Relaxed structures from a DFT study of a neutral Bi atom on Si's site in clean Si(001)-2×1, strained by +3.0% in its plane

They can include metastable forms and reference structures, such as a clean host or a free molecule. Learned potentials proposed many of the starting structures, and made any amorphous part.

A slab (BiH32Si223, net moment 1 μB), relaxed in r2SCAN+rVV10 with the first 64 atoms held:
256
Lattice="15.836 0 0 0 15.836 0 0 0 30" pbc="T T F"
H 1.154 1.98 6
H 2.805 1.98 6
H 5.113 1.98 6
H 6.764 1.98 6
H 9.072 1.98 6
H 10.723 1.98 6
H 13.031 1.98 6
H 14.682 1.98 6
H 1.154 5.939 6
H 2.805 5.939 6
H 5.113 5.939 6
H 6.764 5.939 6
H 9.072 5.939 6
H 10.723 5.939 6
H 13.031 5.939 6
H 14.682 5.939 6
H 1.154 9.898 6
H 2.805 9.898 6
H 5.113 9.898 6
H 6.764 9.898 6
H 9.072 9.898 6
H 10.723 9.898 6
H 13.031 9.898 6
H 14.682 9.898 6
H 1.154 13.857 6
H 2.805 13.857 6
H 5.113 13.857 6
H 6.764 13.857 6
H 9.072 13.857 6
H 10.723 13.857 6
H 13.031 13.857 6
H 14.682 13.857 6
Si 0 1.98 6.942
Si 3.959 1.98 6.942
Si 7.918 1.98 6.942
Si 11.877 1.98 6.942
Si 0 5.939 6.942
Si 3.959 5.939 6.942
Si 7.918 5.939 6.942
Si 11.877 5.939 6.942
Si 0 9.898 6.942
Si 3.959 9.898 6.942
Si 7.918 9.898 6.942
Si 11.877 9.898 6.942
Si 0 13.857 6.942
Si 3.959 13.857 6.942
Si 7.918 13.857 6.942
Si 11.877 13.857 6.942
Si 0 0 8.273
Si 3.959 0 8.273
Si 7.918 0 8.273
Si 11.877 0 8.273
Si 0 3.959 8.273
Si 3.959 3.959 8.273
Si 7.918 3.959 8.273
Si 11.877 3.959 8.273
Si 0 7.918 8.273
Si 3.959 7.918 8.273
Si 7.918 7.918 8.273
Si 11.877 7.918 8.273
Si 0 11.877 8.273
Si 3.959 11.877 8.273
Si 7.918 11.877 8.273
Si 11.877 11.877 8.273
Si 1.98 0 9.597
Si 5.938 0 9.604
Si 9.898 0 9.598
Si 13.857 0 9.604
Si 1.979 3.959 9.597
Si 5.938 3.959 9.604
Si 9.897 3.959 9.597
Si 13.856 3.959 9.604
Si 1.98 7.918 9.597
Si 5.938 7.918 9.604
Si 9.898 7.918 9.597
Si 13.857 7.918 9.604
Si 1.979 11.877 9.597
Si 5.938 11.877 9.604
Si 9.897 11.877 9.597
Si 13.856 11.877 9.604
Si 1.98 1.979 10.922
Si 5.939 1.98 10.935
Si 9.898 1.98 10.922
Si 13.857 1.98 10.935
Si 1.98 5.939 10.921
Si 5.938 5.939 10.935
Si 9.897 5.939 10.922
Si 13.857 5.939 10.935
Si 1.98 9.897 10.921
Si 5.938 9.897 10.935
Si 9.897 9.898 10.923
Si 13.857 9.897 10.935
Si 1.98 13.857 10.922
Si 5.938 13.856 10.935
Si 9.897 13.856 10.923
Si 13.857 13.856 10.935
Si 0.008 1.98 12.256
Si 3.952 1.98 12.257
Si 7.926 1.979 12.257
Si 11.869 1.98 12.256
Si 0.008 5.939 12.256
Si 3.951 5.939 12.257
Si 7.926 5.939 12.256
Si 11.869 5.939 12.256
Si 0.008 9.896 12.256
Si 3.951 9.897 12.257
Si 7.925 9.897 12.257
Si 11.87 9.898 12.256
Si 0.008 13.856 12.257
Si 3.951 13.857 12.257
Si 7.925 13.856 12.257
Si 11.87 13.856 12.257
Si 0.008 0 13.585
Si 3.948 0 13.586
Si 7.927 0 13.585
Si 11.864 0.001 13.584
Si 0.015 3.96 13.584
Si 3.951 3.96 13.585
Si 7.932 3.959 13.584
Si 11.869 3.96 13.585
Si 0.008 7.917 13.586
Si 3.944 7.918 13.585
Si 7.925 7.918 13.586
Si 11.863 7.918 13.584
Si 0.015 11.875 13.583
Si 3.949 11.877 13.585
Si 7.928 11.876 13.585
Si 11.87 11.877 13.585
Si 1.977 0 14.936
Si 5.938 0 14.89
Si 9.895 0 14.937
Si 13.852 0.001 14.888
Si 1.983 3.96 14.939
Si 5.942 3.96 14.887
Si 9.901 3.96 14.937
Si 13.862 3.961 14.886
Si 1.976 7.918 14.94
Si 5.933 7.918 14.888
Si 9.894 7.918 14.938
Si 13.852 7.918 14.888
Si 1.982 11.876 14.939
Si 5.938 11.876 14.89
Si 9.899 11.876 14.935
Si 13.863 11.875 14.888
Si 5.942 1.982 16.206
Si 13.859 1.982 16.203
Si 5.937 5.938 16.205
Si 13.857 5.939 16.206
Si 5.933 9.896 16.208
Si 13.856 9.896 16.207
Si 5.938 13.856 16.208
Si 13.859 13.856 16.203
Si 1.981 1.979 16.276
Si 9.899 1.98 16.275
Si 1.981 5.939 16.281
Si 9.896 5.939 16.278
Si 1.979 9.897 16.281
Si 9.894 9.899 16.276
Si 1.979 13.858 16.275
Si 9.897 13.854 16.273
Si 3.999 1.98 17.567
Si 7.884 1.983 17.57
Si 11.919 1.982 17.565
Si 15.8 1.978 17.568
Si 4 5.938 17.573
Si 7.877 5.941 17.569
Si 11.915 5.939 17.57
Si 15.797 5.938 17.572
Si 3.994 9.894 17.577
Si 7.875 9.898 17.568
Si 11.912 9.901 17.567
Si 15.796 9.896 17.572
Si 11.916 13.849 17.562
Si 3.993 13.859 17.57
Si 7.882 13.851 17.569
Si 15.799 13.861 17.568
Si 4.025 0.005 18.898
Si 15.807 0.003 18.903
Si 3.997 3.956 18.896
Si 7.853 3.965 18.9
Si 11.907 3.96 18.9
Si 15.773 3.955 18.895
Si 4.028 7.912 18.909
Si 7.878 7.92 18.895
Si 11.94 7.923 18.891
Si 15.805 7.915 18.905
Si 3.989 11.88 18.897
Si 7.849 11.872 18.901
Si 11.906 11.876 18.904
Si 15.764 11.882 18.891
Si 7.886 15.834 18.889
Si 11.955 15.831 18.876
Si 2.005 0.002 20.126
Si 1.962 3.957 20.111
Si 9.875 3.974 20.126
Si 2.003 7.915 20.129
Si 9.915 7.921 20.104
Si 1.949 11.88 20.101
Si 9.871 11.863 20.127
Si 9.933 15.833 20.079
Si 13.838 3.949 20.331
Si 5.919 3.956 20.338
Si 5.964 7.923 20.349
Si 13.87 7.929 20.33
Si 5.912 11.88 20.337
Si 13.835 11.886 20.336
Si 5.962 15.831 20.331
Si 13.874 15.826 20.331
Si 1.996 1.995 21.416
Si 9.906 1.968 21.38
Si 1.996 5.92 21.415
Si 9.87 5.962 21.414
Si 1.974 9.907 21.398
Si 9.869 9.877 21.418
Si 1.973 13.85 21.4
Si 9.905 13.866 21.387
Si 5.948 1.969 21.704
Si 13.828 1.964 21.703
Si 5.953 5.932 21.713
Si 13.846 5.941 21.685
Si 5.938 9.911 21.721
Si 13.873 9.908 21.708
Si 5.933 13.859 21.712
Si 13.854 13.859 21.727
Si 3.86 1.891 22.909
Si 11.739 1.857 22.918
Si 0.089 1.985 22.89
Si 8.049 2.036 22.894
Si 8.044 5.848 22.904
Si 0.093 5.925 22.892
Si 3.861 6.02 22.904
Si 11.761 5.98 22.896
Si 3.833 9.821 22.905
Si 11.768 9.865 22.894
Si 0.129 10.012 22.92
Si 8.038 9.992 22.904
Si 0.124 13.748 22.92
Si 8.04 13.792 22.9
Si 3.832 13.941 22.91
Si 11.747 13.972 22.92
Si 10.853 3.926 23.612
Si 1.016 7.953 23.614
Si 2.944 11.88 23.612
Si 10.847 11.91 23.616
Si 1.02 15.8 23.617
Si 8.945 15.83 23.626
Si 3.175 3.957 23.762
Si 0.824 3.954 23.975
Si 11.141 7.924 24.09
Si 8.631 3.935 24.185
Si 3.246 7.921 24.231
Si 8.624 11.898 24.198
Si 3.248 15.834 24.247
Si 0.721 11.881 24.292
Si 11.17 15.832 24.311
Bi 8.458 7.92 24.621

A slab (BiH32Si223, net moment 3 μB), relaxed in r2SCAN+rVV10 with the first 64 atoms held:
256
Lattice="15.836 0 0 0 15.836 0 0 0 30" pbc="T T F"
H 1.154 1.98 6
H 2.805 1.98 6
H 5.113 1.98 6
H 6.764 1.98 6
H 9.072 1.98 6
H 10.723 1.98 6
H 13.031 1.98 6
H 14.682 1.98 6
H 1.154 5.939 6
H 2.805 5.939 6
H 5.113 5.939 6
H 6.764 5.939 6
H 9.072 5.939 6
H 10.723 5.939 6
H 13.031 5.939 6
H 14.682 5.939 6
H 1.154 9.898 6
H 2.805 9.898 6
H 5.113 9.898 6
H 6.764 9.898 6
H 9.072 9.898 6
H 10.723 9.898 6
H 13.031 9.898 6
H 14.682 9.898 6
H 1.154 13.857 6
H 2.805 13.857 6
H 5.113 13.857 6
H 6.764 13.857 6
H 9.072 13.857 6
H 10.723 13.857 6
H 13.031 13.857 6
H 14.682 13.857 6
Si 0 1.98 6.942
Si 3.959 1.98 6.942
Si 7.918 1.98 6.942
Si 11.877 1.98 6.942
Si 0 5.939 6.942
Si 3.959 5.939 6.942
Si 7.918 5.939 6.942
Si 11.877 5.939 6.942
Si 0 9.898 6.942
Si 3.959 9.898 6.942
Si 7.918 9.898 6.942
Si 11.877 9.898 6.942
Si 0 13.857 6.942
Si 3.959 13.857 6.942
Si 7.918 13.857 6.942
Si 11.877 13.857 6.942
Si 0 0 8.273
Si 3.959 0 8.273
Si 7.918 0 8.273
Si 11.877 0 8.273
Si 0 3.959 8.273
Si 3.959 3.959 8.273
Si 7.918 3.959 8.273
Si 11.877 3.959 8.273
Si 0 7.918 8.273
Si 3.959 7.918 8.273
Si 7.918 7.918 8.273
Si 11.877 7.918 8.273
Si 0 11.877 8.273
Si 3.959 11.877 8.273
Si 7.918 11.877 8.273
Si 11.877 11.877 8.273
Si 1.979 0 9.597
Si 5.938 0 9.604
Si 9.897 0 9.597
Si 13.856 0 9.604
Si 1.98 3.959 9.597
Si 5.939 3.959 9.604
Si 9.898 3.959 9.598
Si 13.857 3.959 9.604
Si 1.979 7.918 9.597
Si 5.938 7.918 9.604
Si 9.897 7.918 9.597
Si 13.857 7.918 9.604
Si 1.98 11.877 9.597
Si 5.939 11.877 9.604
Si 9.898 11.877 9.598
Si 13.857 11.877 9.604
Si 1.979 1.979 10.922
Si 5.939 1.98 10.935
Si 9.898 1.98 10.922
Si 13.856 1.98 10.935
Si 1.979 5.939 10.922
Si 5.938 5.939 10.935
Si 9.898 5.939 10.923
Si 13.857 5.939 10.935
Si 1.979 9.897 10.922
Si 5.938 9.897 10.935
Si 9.897 9.897 10.923
Si 13.857 9.897 10.935
Si 1.979 13.857 10.922
Si 5.939 13.856 10.935
Si 9.898 13.856 10.922
Si 13.856 13.856 10.935
Si 0.007 1.979 12.257
Si 3.951 1.98 12.256
Si 7.926 1.98 12.256
Si 11.869 1.98 12.256
Si 0.008 5.938 12.257
Si 3.951 5.94 12.257
Si 7.925 5.939 12.257
Si 11.87 5.94 12.257
Si 0.008 9.897 12.257
Si 3.951 9.897 12.257
Si 7.925 9.897 12.257
Si 11.87 9.897 12.257
Si 0.007 13.856 12.256
Si 3.952 13.857 12.256
Si 7.926 13.856 12.256
Si 11.869 13.857 12.256
Si 0.011 0 13.585
Si 3.952 0 13.585
Si 7.932 0 13.584
Si 11.869 0 13.585
Si 0.009 3.959 13.585
Si 3.945 3.96 13.583
Si 7.926 3.959 13.585
Si 11.864 3.96 13.584
Si 0.014 7.918 13.585
Si 3.951 7.918 13.587
Si 7.929 7.918 13.586
Si 11.871 7.918 13.587
Si 0.009 11.877 13.585
Si 3.945 11.877 13.584
Si 7.926 11.876 13.585
Si 11.864 11.877 13.584
Si 1.981 0 14.934
Si 5.944 0 14.889
Si 9.9 0 14.937
Si 13.858 0 14.892
Si 1.977 3.959 14.938
Si 5.934 3.96 14.887
Si 9.895 3.96 14.937
Si 13.853 3.959 14.887
Si 1.983 7.918 14.94
Si 5.94 7.918 14.893
Si 9.9 7.918 14.936
Si 13.863 7.918 14.891
Si 1.977 11.877 14.938
Si 5.934 11.876 14.887
Si 9.895 11.876 14.937
Si 13.853 11.877 14.887
Si 5.939 1.982 16.203
Si 13.855 1.982 16.207
Si 5.937 5.936 16.209
Si 13.859 5.936 16.207
Si 5.937 9.9 16.209
Si 13.859 9.9 16.206
Si 5.939 13.854 16.204
Si 13.855 13.854 16.207
Si 1.979 1.978 16.274
Si 9.897 1.98 16.275
Si 1.981 5.937 16.279
Si 9.898 5.94 16.276
Si 1.981 9.899 16.279
Si 9.898 9.896 16.276
Si 1.979 13.858 16.274
Si 9.897 13.856 16.275
Si 3.996 1.975 17.564
Si 7.88 1.985 17.566
Si 11.912 1.984 17.57
Si 15.798 1.98 17.568
Si 3.996 5.935 17.575
Si 7.881 5.939 17.569
Si 11.917 5.942 17.567
Si 15.8 5.936 17.572
Si 3.996 9.901 17.575
Si 7.881 9.897 17.569
Si 11.917 9.894 17.567
Si 15.8 9.901 17.572
Si 3.996 13.86 17.564
Si 7.88 13.852 17.566
Si 11.912 13.851 17.571
Si 15.798 13.857 17.568
Si 3.993 0 18.895
Si 7.84 0 18.882
Si 11.909 0 18.891
Si 15.77 0 18.894
Si 4.021 3.946 18.898
Si 7.89 3.962 18.9
Si 11.937 3.967 18.898
Si 15.806 3.953 18.902
Si 3.994 7.918 18.901
Si 7.852 7.918 18.896
Si 11.919 7.918 18.898
Si 15.768 7.918 18.894
Si 4.021 11.889 18.898
Si 7.89 11.874 18.901
Si 11.938 11.868 18.898
Si 15.806 11.884 18.902
Si 1.959 0 20.109
Si 9.865 0 20.086
Si 2.003 3.954 20.128
Si 9.921 3.973 20.132
Si 1.954 7.918 20.105
Si 9.882 7.918 20.105
Si 2.002 11.882 20.129
Si 9.921 11.863 20.131
Si 5.917 0 20.335
Si 13.834 0 20.332
Si 5.96 3.951 20.328
Si 13.874 3.965 20.329
Si 5.921 7.918 20.34
Si 13.842 7.918 20.341
Si 5.96 11.885 20.328
Si 13.874 11.871 20.329
Si 1.996 1.96 21.416
Si 9.889 1.971 21.389
Si 1.98 5.944 21.399
Si 9.913 5.965 21.417
Si 1.979 9.892 21.4
Si 9.912 9.871 21.417
Si 1.996 13.876 21.416
Si 9.89 13.866 21.389
Si 5.956 1.977 21.712
Si 13.831 1.985 21.696
Si 5.921 5.926 21.699
Si 13.869 5.935 21.712
Si 5.921 9.91 21.699
Si 13.868 9.901 21.712
Si 5.956 13.859 21.712
Si 13.831 13.85 21.696
Si 8.048 1.843 22.921
Si 0.088 1.974 22.888
Si 3.864 2.073 22.909
Si 11.743 2.061 22.91
Si 3.832 5.847 22.91
Si 8.026 5.92 22.872
Si 11.767 5.874 22.901
Si 0.129 6.042 22.913
Si 0.129 9.793 22.914
Si 8.025 9.915 22.872
Si 3.832 9.988 22.911
Si 11.767 9.962 22.901
Si 3.864 13.763 22.91
Si 11.743 13.775 22.91
Si 0.088 13.862 22.888
Si 8.048 13.991 22.921
Si 10.857 0 23.63
Si 8.939 3.895 23.588
Si 1.028 3.992 23.608
Si 2.958 7.918 23.6
Si 1.029 11.843 23.608
Si 8.938 11.94 23.588
Si 3.162 0 23.715
Si 11.223 7.918 23.931
Si 0.821 0 23.962
Si 11.156 3.964 24.217
Si 11.156 11.871 24.217
Si 8.631 -0.001 24.318
Si 3.254 3.959 24.265
Si 0.734 7.917 24.268
Si 3.255 11.877 24.265
Bi 8.592 7.917 24.643

A slab (BiH32Si223, net moment 3 μB), relaxed in r2SCAN+rVV10 with the first 64 atoms held:
256
Lattice="15.836 0 0 0 15.836 0 0 0 30" pbc="T T F"
H 1.154 1.98 6
H 2.805 1.98 6
H 5.113 1.98 6
H 6.764 1.98 6
H 9.072 1.98 6
H 10.723 1.98 6
H 13.031 1.98 6
H 14.682 1.98 6
H 1.154 5.939 6
H 2.805 5.939 6
H 5.113 5.939 6
H 6.764 5.939 6
H 9.072 5.939 6
H 10.723 5.939 6
H 13.031 5.939 6
H 14.682 5.939 6
H 1.154 9.898 6
H 2.805 9.898 6
H 5.113 9.898 6
H 6.764 9.898 6
H 9.072 9.898 6
H 10.723 9.898 6
H 13.031 9.898 6
H 14.682 9.898 6
H 1.154 13.857 6
H 2.805 13.857 6
H 5.113 13.857 6
H 6.764 13.857 6
H 9.072 13.857 6
H 10.723 13.857 6
H 13.031 13.857 6
H 14.682 13.857 6
Si 0 1.98 6.942
Si 3.959 1.98 6.942
Si 7.918 1.98 6.942
Si 11.877 1.98 6.942
Si 0 5.939 6.942
Si 3.959 5.939 6.942
Si 7.918 5.939 6.942
Si 11.877 5.939 6.942
Si 0 9.898 6.942
Si 3.959 9.898 6.942
Si 7.918 9.898 6.942
Si 11.877 9.898 6.942
Si 0 13.857 6.942
Si 3.959 13.857 6.942
Si 7.918 13.857 6.942
Si 11.877 13.857 6.942
Si 0 0 8.273
Si 3.959 0 8.273
Si 7.918 0 8.273
Si 11.877 0 8.273
Si 0 3.959 8.273
Si 3.959 3.959 8.273
Si 7.918 3.959 8.273
Si 11.877 3.959 8.273
Si 0 7.918 8.273
Si 3.959 7.918 8.273
Si 7.918 7.918 8.273
Si 11.877 7.918 8.273
Si 0 11.877 8.273
Si 3.959 11.877 8.273
Si 7.918 11.877 8.273
Si 11.877 11.877 8.273
Si 1.98 0 9.598
Si 5.939 0 9.604
Si 9.898 0.001 9.597
Si 13.856 0 9.604
Si 1.979 3.959 9.597
Si 5.939 3.959 9.604
Si 9.897 3.959 9.597
Si 13.856 3.959 9.604
Si 1.98 7.918 9.597
Si 5.939 7.918 9.604
Si 9.898 7.918 9.597
Si 13.856 7.918 9.604
Si 1.98 11.877 9.597
Si 5.939 11.877 9.604
Si 9.897 11.877 9.597
Si 13.856 11.877 9.604
Si 1.98 1.98 10.923
Si 5.939 1.98 10.935
Si 9.897 1.98 10.923
Si 13.857 1.98 10.935
Si 1.98 5.938 10.922
Si 5.938 5.939 10.935
Si 9.897 5.938 10.923
Si 13.856 5.939 10.935
Si 1.98 9.897 10.922
Si 5.939 9.897 10.935
Si 9.897 9.897 10.922
Si 13.856 9.897 10.935
Si 1.98 13.856 10.923
Si 5.939 13.856 10.935
Si 9.897 13.857 10.922
Si 13.855 13.856 10.934
Si 0.008 1.979 12.257
Si 3.953 1.981 12.257
Si 7.925 1.98 12.257
Si 11.869 1.98 12.257
Si 0.008 5.939 12.256
Si 3.952 5.938 12.257
Si 7.925 5.938 12.257
Si 11.869 5.938 12.257
Si 0.008 9.897 12.256
Si 3.953 9.898 12.256
Si 7.926 9.897 12.257
Si 11.869 9.898 12.257
Si 0.006 13.856 12.254
Si 3.953 13.856 12.257
Si 7.926 13.857 12.257
Si 11.867 13.857 12.256
Si 3.949 0.001 13.584
Si 7.927 0 13.585
Si 11.862 0 13.584
Si 0.014 3.96 13.584
Si 3.952 3.96 13.587
Si 7.929 3.959 13.586
Si 11.87 3.96 13.587
Si 0.008 7.917 13.585
Si 3.946 7.918 13.584
Si 7.926 7.917 13.586
Si 11.863 7.918 13.584
Si 0.012 11.877 13.583
Si 3.954 11.877 13.586
Si 7.932 11.876 13.584
Si 11.867 11.877 13.585
Si 0.008 15.834 13.582
Si 5.937 0.001 14.891
Si 9.894 0.001 14.939
Si 1.983 3.959 14.937
Si 5.941 3.959 14.894
Si 9.899 3.959 14.937
Si 13.862 3.96 14.89
Si 1.977 7.918 14.936
Si 5.935 7.918 14.889
Si 9.894 7.917 14.939
Si 13.852 7.917 14.887
Si 1.982 11.88 14.933
Si 5.946 11.878 14.891
Si 9.899 11.877 14.939
Si 13.859 11.877 14.887
Si 1.977 15.833 14.933
Si 13.853 15.834 14.885
Si 5.94 1.979 16.212
Si 13.858 1.976 16.202
Si 5.937 5.942 16.211
Si 13.855 5.941 16.208
Si 5.939 9.896 16.207
Si 13.852 9.897 16.204
Si 5.944 13.858 16.209
Si 13.86 13.856 16.203
Si 1.976 1.975 16.27
Si 9.897 1.982 16.277
Si 1.978 5.939 16.277
Si 9.897 5.937 16.278
Si 1.974 9.901 16.27
Si 9.895 9.896 16.279
Si 1.988 13.856 16.276
Si 9.898 13.857 16.277
Si 3.989 1.967 17.564
Si 7.883 1.983 17.577
Si 11.918 1.98 17.563
Si 15.799 1.974 17.566
Si 3.993 5.94 17.574
Si 7.881 5.939 17.573
Si 11.913 5.933 17.572
Si 15.798 5.941 17.57
Si 3.991 9.91 17.559
Si 7.879 9.896 17.575
Si 11.912 9.894 17.571
Si 15.793 9.899 17.565
Si 4.005 13.857 17.574
Si 7.883 13.862 17.575
Si 11.918 13.857 17.565
Si 15.806 13.856 17.562
Si 7.896 0.006 18.907
Si 11.949 0.003 18.887
Si 3.976 3.946 18.885
Si 7.855 3.966 18.907
Si 11.916 3.954 18.899
Si 15.761 3.955 18.887
Si 4.002 7.938 18.885
Si 7.885 7.913 18.906
Si 11.932 7.911 18.901
Si 15.791 7.924 18.898
Si 3.998 11.878 18.902
Si 7.851 11.877 18.897
Si 11.913 11.877 18.892
Si 15.777 11.879 18.889
Si 4.035 15.832 18.909
Si 15.817 15.828 18.896
Si 9.936 0.008 20.118
Si 1.944 3.95 20.101
Si 9.886 3.951 20.122
Si 1.985 7.929 20.121
Si 9.914 7.923 20.14
Si 1.961 11.878 20.112
Si 9.877 11.884 20.104
Si 2.012 15.83 20.128
Si 5.977 0.013 20.35
Si 13.887 0 20.317
Si 5.898 3.93 20.323
Si 13.839 3.953 20.34
Si 5.94 7.949 20.314
Si 13.865 7.904 20.337
Si 5.923 11.883 20.345
Si 13.844 11.881 20.323
Si 1.988 1.982 21.405
Si 9.929 1.98 21.419
Si 1.92 5.934 21.377
Si 9.987 5.926 21.393
Si 1.994 9.916 21.416
Si 9.913 9.916 21.409
Si 2.003 13.837 21.419
Si 9.909 13.859 21.394
Si 5.713 5.949 21.6
Si 13.881 1.966 21.7
Si 13.851 5.927 21.726
Si 5.954 9.902 21.726
Si 13.839 9.899 21.682
Si 5.966 13.867 21.717
Si 13.838 13.863 21.688
Si 5.961 1.982 21.751
Si 3.842 1.89 22.924
Si 11.803 1.863 22.903
Si 8.092 2.025 22.941
Si 0.131 2.077 22.911
Si 0.104 5.829 22.916
Si 3.731 6.035 22.904
Si 3.856 9.797 22.918
Si 11.774 9.824 22.918
Si 0.084 9.903 22.885
Si 8.056 10.096 22.927
Si 8.063 13.766 22.913
Si 0.091 13.853 22.884
Si 11.76 13.947 22.908
Si 3.871 13.958 22.914
Si 11.771 6 22.951
Bi 7.939 5.823 23.162
Si 1.034 0.031 23.612
Si 2.921 3.943 23.599
Si 1.01 7.883 23.61
Si 10.882 11.889 23.6
Si 8.973 15.803 23.57
Si 10.956 3.896 23.656
Si 9.094 8.162 23.662
Si 3.16 11.88 23.695
Si 0.824 11.879 23.952
Si 3.259 0.001 24.278
Si 0.705 3.953 24.276
Si 3.234 7.92 24.292
Si 11.296 7.945 24.328
Si 8.656 11.931 24.318
Si 11.19 15.826 24.278
Si 8.798 3.634 24.608
